Formula  Case  Theory  Remark  Result
fluorinated monoclinic HfO2(-111), with 18.3 F per nm²  surface Hf atom (bonded to 4 F and 4 O; 2.2 Å below the adsorbate-free surface's top heavy atom) beside intact adsorbed W(CO)6, coverage 0.76 per nm²  HSE06 ΔSCF on r2SCAN+rVV10 geometries  its lab check passed, but had no case like this; the surface is metastable, as it has a lower form; a bond of the surface opens; less sure, as electrons probably drifted into a level that the hole pulls down; less sure for a transition metal in a compound  core-level Hf 4f7/2 binding-energy shift (relative to the substrate's own line) 0.99 eV
α-cristobalite SiO2(101) with 4.9 single silanols per nm²  reaction O-SiHMe2* + H2O → O-SiMe2(OH)* + H2 (co-reactant's ligand exchange; following O-H* + SiH2Me2 → O-SiHMe2* + H2; the grafted Si is bonded to one O of the surface), 1.63 nm² cell  HSE06-D3(BJ)//r2SCAN+rVV10 with a CCSD(T) cluster correction  r2SCAN+rVV10 missed its lab check on barriers  activation barrier (from the adsorbed state) 1.73 eV; transition-state energy (relative to the separated reactants) 1.11 eV; reverse barrier (from the adsorbed products) 2.54 eV
the reaction N2O* → N2* + O* on Mo(110) precovered with 2.3 (Cp) per nm²  1.75 nm² cell  r2SCAN+rVV10//rev-vdW-DF2  the same calculation in rev-vdW-DF2 missed its lab check on clean surfaces' barriers  reverse activation barrier from the separately adsorbed products 3.29 eV; energy of the transition state relative to the gas-phase reactant -3.45 eV